First-principles data

Q: What does r2SCAN give for Y3InZrN4 in P4/nmm?
A: The net magnetic moment is 0.00 μB per atom.

Task: estimate the LDA result for RhIrGa₂ in P4/mmm, No. 123.
Answer: net magnetic moment 0.00 μB per atom

Q: What does r2SCAN give for YNb₃N₆ in C2, No. 5?
A: The net magnetic moment is 0.00 μB per atom.

Q: What does r2SCAN give for PdAsP in P213?
A: The net magnetic moment is 0.00 μB per atom.